bare Si(001)-2×1, band of the Ge-P stretch of PH2 bonded to Ge (one mode per cell) at the reacting site after the step PH3(g) → PH2* + H* (at the two atoms of one dimer (bare Ge and bare Ge)), 2.4 nm² surface cell
functional: r²SCAN+rVV10
remark: not checked against measurements; this method's intensities are noisy on Si and Ge, and weak ones by twofold or more; the product may have lower forms
per-cell infrared absorption intensity for light polarized normal to the surface: 0.9 km/mol

α-cristobalite SiO2(101) with 4.9 single silanols per nm², band of the O-H stretch of weakly hydrogen-bonded OH bonded to Si (the lower in wavenumber of 2 such; one mode per cell) at the reacting site before the step Hf-O-H* + ZrCl4 → Hf-O-ZrCl3* + HCl (earlier: HfCl4 binds at O-H and loses Cl as HCl, then H2O replaces the grafted group's Cl with OH, releasing HCl (three times)), 1.6 nm² cell
functional: rev-vdW-DF2
remark: not checked against measurements
per-cell infrared absorption intensity for light polarized normal to the surface: 15 km/mol

hydroxylated (-111) face of monoclinic-phase HfO2 with singly coordinated OH at 2.3 nm⁻², bridging OH at 2.3 nm⁻² and molecular H2O at 2.3 nm⁻², band of the bend of OH bonded to two Hf (mixed with the wag of OH2 bonded to Hf; bend of OH bonded to Hf; the lower in wavenumber of 2 such; 5 modes per cell), 1.3 nm² surface cell
functional: rev-vdW-DF2
remark: not checked against measurements
per-cell infrared absorption intensity for light polarized normal to the surface: 210 km/mol

β-Si3N4(0001) functionalized with NH2 at 6.0/nm² and NH at 6.0/nm², band of the antisymmetric N-H stretch of weakly hydrogen-bonded NH2 bonded to Si (3 modes per cell) at the reacting site after the step N-H* + SiMe3(NMe2) → N-SiMe2(NMe2)* + CH4, 1.5 nm² surface cell
functional: r²SCAN+rVV10
remark: not checked against measurements; the product may have lower forms
per-cell infrared absorption intensity for light polarized normal to the surface: 14 km/mol